First-principles data

clean MgO(100), surface O atom (bonded to 4 Mg, and to Mo of the adsorbate; 0.5 Å above the adsorbate-free surface's top heavy atom) beside intact adsorbed MoF6, adsorbed at a surface density of 0.71 × 10¹⁴ per cm² by HSE06 ΔSCF on r2SCAN+rVV10 geometries (remark: its lab check passed, but had no case like this; a bond of the surface opens; less sure, as electrons probably drifted into a level that the hole pulls down) → EB(O 1s) (adsorbate-free surface E_vac = 0, calibrated to one experimental line) 535.50 eV, oxygen 1s core-electron binding energy shift (ΔCEBE) from the same level in the substrate 1.80 eV
Ti2N (P42/mnm), Y migration by the vacancy mechanism, on Ti's site, paired with a vacancy of Ti by PBEsol on r2SCAN geometries (remark: the same calculation in r2SCAN missed its lab check) → diffusion activation energy at constant vacancy concentration 2.06 eV
monoclinic ZrO2, pair made of N incorporated on the O sublattice and Ti incorporated on the Zr sublattice, charge +2, spin 1/2, on the O site with 3 Zr at a mean 2.09 Å, about C1 symmetry, nucleus: O with 1 Ti at 1.94 Å and 2 Zr at 2.14 to 2.23 Å, 2.47 Å from the atom with the most spin by HSE06 → ¹⁷O Fermi contact term -12.1 MHz, electron–nuclear dipolar coupling constant T for ¹⁷O (A∥ = A_iso + 2T) -8.80 MHz, quadrupolar coupling constant χ of oxygen-17 -1.85 MHz, quadrupolar asymmetry parameter ηQ 0.36, site spin magnetisation (Voronoi-cell integration) 0.054 electrons, atomic s spin population ρs (PAW sphere) 0.002 electrons
a shorted capacitor of wurtzite Al0.67Sc0.33N (0001) between Mo(110) electrodes, 8 cation planes thick, ordered alloy with zigzag chains of the rarer cation, bcc Mo strained to fit the film, single domain, with Y in place of all the outermost cations at its top interface, polarized toward the top interface by TASK on r2SCAN+rVV10 geometries (remark: the same calculation in HSE06 missed its lab check; an interface reacted) → electron injection barrier at the electrode from which the polarization points away 1.37 eV, electron SBH at the interface on the head side of the polarization vector 2.21 eV, p-type SBH (polarization away from the interface) 2.65 eV, hole barrier height for polarization directed toward the interface 1.80 eV
ordered Mg0.25Zn0.75Se (P-43m), C incorporated on the Se sublattice, atomically ordered alloy by HSE06 → nearest-neighbour C–Zn distance, charge state -1 2.00 Å, magnitude of the C displacement from its lattice site for defect charge -1 0.11 Å, nearest-neighbour C–Zn distance, charge state -2 1.95 Å, magnitude of the C displacement from its lattice site for defect charge -2 0.07 Å
F-bearing amorphous Al2O3, rearranged, one impact of a neutral 35 eV Ar atom, normal incidence, aimed at a point 0.1 Å from the middle of the widest gap between the top atoms, trajectory passing 0.39 Å from Al 1.4 Å below the top and 1.55 Å from O 0.9 Å below the top, slab at 0 K, depth measured down from the host's highest atom, negative above it by r2SCAN molecular dynamics (remark: one trajectory, not a mean; a learned potential made the glass) → slab KE at t = 1 fs 0.00 eV, slab KE at t = 6 fs 0.00 eV, slab KE at t = 11 fs 0.01 eV, slab KE at t = 16 fs 0.12 eV, slab KE at t = 22.4 fs 6.29 eV, slab KE at t = 43.4 fs 15.70 eV
diffusion of the pair of substitutional Si and a vacancy on Al sites along the coincidence interface of Al3Sc(111) with Ta-terminated WC-type TaN(0001), near-coincidence 1:4 cell, rotated through 0°, TaN layer under -1.6% and -1.6% in-plane strain by RPBE (remark: the same calculation in r2SCAN missed its lab check; an idealized interface) → segregation energy referenced to the identical defect in bulk Al3Sc (negative values favor segregation) 0.00 eV
gallium dangling bond back-bonded to three N atoms with an H atom added, near the interface of SiO2 on GaN(1-100), 0.7 Å deep in GaN, measured from interface 2 by r²SCAN (remark: one site in one model; a lower structure may be missing; not checked against measurements) → ΔEb (positive if bound) with respect to H_i 5.7 Å deep in the GaN, EF at midgap(GaN) 1.04 eV, energy gained by moving H from an interstitial site 5.7 Å into GaN to the bound site, EF at the conduction-band edge of GaN 2.89 eV
RuSi (Pm-3m), Al_{i} migration by PBEsol on r2SCAN geometries (remark: not checked against measurements) → migration barrier in all three dimensions 1.90 eV, highest saddle-point energy along the Al diffusion path relative to bulk Al 7.76 eV, ΔE (true interstitial − most stable form, on a host atom's site) 1.87 eV, Em for the direct interstitial mechanism, solute never residing on a host site 0.80 eV
cubic BAs (F-43m), pair made of As on the B site and Si incorporated on the B sublattice, global-minimum configuration found for each charge state by DD-r2SCAN (remark: the pair may not be bound; not checked against measurements) → relaxation volume for q = +1, EF at the VBM 32.1 Å3, relaxation volume ΔV_rel of the +1 charge state, Fermi energy at the conduction band edge 31.0 Å3, (dE_f/dε_∥)_min over orientations, (001) biaxial strain, tension positive, q = +1, EF = E_VBM -464 meV/%, maximum dE_f/dε over defect orientations for biaxial tensile strain in the (001) plane, q = +1, EF at the VBM -411 meV/%, strain sensitivity of the defect formation energy under [110] uniaxial tensile stress, signed minimum over orientations (q = +1, Fermi level at VBM) -268 meV/%, maximum strain derivative of the defect formation energy over orientations, uniaxial tension along [110], charge state +1, Fermi level at the VBM -189 meV/%
hydroxylated α-cristobalite SiO2(101) (single silanols, 4.9 OH/nm²), band of the C-C stretch of CH3 bonded to C (mixed with the symmetric N-C stretch of CH2 bonded to C and N; rock of CH3 bonded to C; the higher in wavenumber of 2 such; 5 modes per cell) at the reacting site after the step O-H* + Hf(NEt2)4 → O-Hf(NEt2)3* + HNEt2, 1.6 nm² surface cell by r2SCAN+rVV10 (remark: such values missed their lab check in r2SCAN+rVV10; the product may have lower forms) → intensity-weighted mean harmonic frequency 1042 cm-1, harmonic frequency with H replaced by D 862 cm-1
Sc adatom on a free-standing 1T-HfS2 monolayer containing a single top-layer S vacancy by HSE06+rVV10 on r2SCAN+rVV10 geometries (remark: the same calculation in r2SCAN+rVV10 missed its lab check; may not be converged) → transition-state energy for penetration relative to the free atom -1.49 eV, ΔETS for passing through the sheet (ref. adatom on pristine sheet) 2.35 eV
wet-chemical oxidation of silicon by an aqueous NH3/H2O2 mixture as modeled at the Si-Si bond of the SiF3-SiH3 cluster, stepwise oxidation mechanism, with 3 additional explicit waters, etchant as a preformed complex at 1 M by ωB97M-V/SMD//B3LYP-D4 (remark: this method missed its lab check) → electronic energy change from the isolated reactants to the product complex -655.9 kJ mol⁻¹
InF3(01-12), ligand transfer F* + SiCl(CH3)3 → Cl* + SiF(CH3)3, which hands Cl to a top In atom (originally bonded to 6 F), 1.17 nm² supercell by ωB97M-V//r2SCAN+rVV10 (remark: r2SCAN+rVV10 missed its lab check on barriers; a more strongly bound state lies off this path) → overall barrier including desorption (largest rise from any state to a later one) 0.58 eV
freestanding HfO2 membrane with (111) faces and 6 cation layers, derived from the monoclinic P21/c polymorph, clean, 1 Ti-for-Hf substitution per surface cell of 49 Å², dopants in the middle layers by one-shot HSE06 on r2SCAN+rVV10 orbitals and geometries (remark: not checked against measurements; the k-mesh can miss a band edge) → ionisation energy on the higher-vacuum-level side 7.93 eV, ionization energy of the surface with the lower vacuum level 7.72 eV, electron affinity χ on the side with the higher vacuum level 3.10 eV, electron affinity (E_vac − EC), lower-E_vac surface 2.90 eV, calculated bandgap energy (counting any surface states) 4.8 eV
monoclinic Ga2O3, pair made of C incorporated on the O sublattice and C incorporated on the O sublattice, charge +1, spin 1/2, on the O site with 3 Ga at a mean 1.91 Å and the O site with 3 Ga at a mean 1.91 Å, about Ci symmetry, nucleus: Ga with 3 O at 1.81 to 1.87 Å and 1 C at 1.97 Å, 1.97 Å from the atom with the most spin, mean of 2 alike by PBEsol on HSE06 geometries (remark: the isotropic part lacks core polarization) → isotropic hyperfine parameter a(⁶⁹Ga) 665 MHz, axial hyperfine coupling constant b of ⁶⁹Ga (with A∥ = a + 2b) 32.9 MHz